DFT results

DFT-r2SCAN predicts that Bi substituting for Zn in ZnTe (space group F-43m) (1 in 27) has a lattice constant a of 6.162 Å, a mean distance from the doped site to its 4 nearest neighbours of 3.013 Å and a change in volume per atom of 2.329 %.

DFT-r2SCAN predicts that VGa3 (space group No. 139) has a lattice constant a of 3.698 Å and a lattice constant c of 8.412 Å.

DFT-r2SCAN gives Bi substituting for Hf in ScHf2N3 (space group P-3m1) (1 in 8) a lattice constant a of 3.234 Å, a lattice constant c of 7.896 Å, a mean distance from the doped site to its 6 nearest neighbours of 2.398 Å and a change in volume per atom of 3.627 %.

DFT-r2SCAN gives ordered Ta1.5Nb1.5Pt (space group No. 155) a lattice constant a of 7.307 Å, a lattice constant c of 8.965 Å, a density of 14.56 g/cm³, a mean distance to the nearest neighbour of 2.653 Å and a mean distance from Ta to its 14 nearest neighbours of 3.003 Å.

DFT-PBEsol predicts that Mn at the Ti position (MnTi) (site 1 of 3) in Ti5Co3 (space group No. 123) (substituted fraction x = 1/20) has a lattice constant a of 2.946 Å, a lattice constant c of 12.36 Å, a mean distance from the doped site to its 8 nearest neighbours of 2.531 Å and a change in volume per atom of -0.567 %.

DFT-r2SCAN predicts that Zr4CoPt (space group P4/mcc) has a lattice constant a of 6.484 Å, a lattice constant c of 5.507 Å, a density of 8.879 g/cm³, a mean distance to the nearest neighbour of 2.710 Å and a shortest distance between two atoms of 2.701 Å.

DFT-r2SCAN gives Sc2Rh4ZnSn (space group R-3m) a lattice constant a of 4.444 Å, a lattice constant c of 21.80 Å, a density of 9.159 g/cm³, a mean distance to the nearest neighbour of 2.672 Å and a shortest distance between two atoms of 2.631 Å.

DFT-HSE06 gives Ba2AuO2Br (space group No. 166) a lattice constant a of 4.323 Å, a lattice constant c of 30.21 Å, a density of 5.947 g/cm³, a mean distance to the nearest neighbour of 2.435 Å and a shortest distance between two atoms of 1.999 Å.

DFT-r2SCAN predicts that FeCo6Ga3 (space group P21/m) has a lattice constant a of 6.971 Å, a lattice constant b of 4.037 Å, a lattice constant c of 8.576 Å, a density of 8.871 g/cm³, a mean distance to the nearest neighbour of 2.436 Å and a β of the conventional cell of 106.4 °.

r2SCAN+D3(BJ) gives Sr2SI2 (space group No. 12) a lattice constant a of 7.737 Å, a lattice constant b of 4.468 Å, a lattice constant c of 10.73 Å, a density of 4.130 g/cm³, a mean distance to the nearest neighbour of 3.140 Å and a mean distance from S to its 6 nearest neighbours of 3.076 Å.

DFT-HSE06 predicts that Sr3HfGe2O9 (space group P-3m1) has a lattice constant a of 5.507 Å and a lattice constant c of 6.778 Å.

DFT-r2SCAN predicts that VPdAu (space group No. 107) has a lattice constant a of 2.768 Å, a lattice constant c of 11.81 Å, a density of 13.01 g/cm³, a mean distance to the nearest neighbour of 2.682 Å and a shortest distance between two atoms of 2.642 Å.

DFT-PBEsol gives S at the N position (SN) in antiperovskite Cr3PtN (substituted fraction x = 1/8) (remark: doubtful) a lattice constant a of 3.827 Å, a mean distance from the doped site to its 6 nearest neighbours of 2.163 Å and a change in volume per atom of 3.141 %.

DFT-r2SCAN gives Bi at the vanadium position (Bi(V)) in Rb2VAs2 (space group No. 72) (substituted fraction x = 1/6) a lattice constant a of 7.475 Å, a lattice constant b of 13.86 Å, a lattice constant c of 6.558 Å, a mean distance from the doped site to its 4 nearest neighbours of 2.823 Å and a change in volume per atom of 3.500 %.

DFT-r2SCAN predicts that CaZnGa3 (space group No. 119) has a lattice constant a of 4.181 Å, a lattice constant c of 10.90 Å, a density of 5.483 g/cm³, a mean distance to the nearest neighbour of 2.653 Å and a shortest distance between two atoms of 2.460 Å.

DFT-PBEsol gives Sc6Zn7 (space group R-3m) a lattice constant a of 5.258 Å, a lattice constant c of 28.69 Å, a density of 5.275 g/cm³, a mean distance to the nearest neighbour of 2.765 Å and a mean distance from Sc to its 14 nearest neighbours of 3.109 Å.